Computed values

compound	case	functional	remark	ω_harm [cm⁻¹]	harmonic frequency with H replaced by D [cm⁻¹]
α-cristobalite SiO2(101) with a single-silanol density of 4.9 nm⁻²	band of the C-C stretch of CH bonded to two C and Ru (the lower in wavenumber of 2 such; one mode per cell) at the reacting site after the step O-H* + RuCpEt(CO)2 → O-Ru(C5H5)(CO)2* + C2H6, 1.6 nm² per periodic cell	r²SCAN+rVV10	such values missed their lab check in r2SCAN+rVV10; the product may have lower forms	1130	1070